First-principles data

fluorinated α-Al2O3(0001), with 5.1 terminal F and 5.1 bridging F per nm², surface Al atom (bonded to 5 O and F; 3.2 Å below the surface's top heavy atom; one of 14 alike) by PBEsol ΔSCF on r2SCAN+rVV10 geometries (remark: its lab check passed, but had no case like this; its calibration, in a metal, may not carry over) => EB(Al 2p3/2) (E_vac = 0, calibrated to one experimental line) 82.21 eV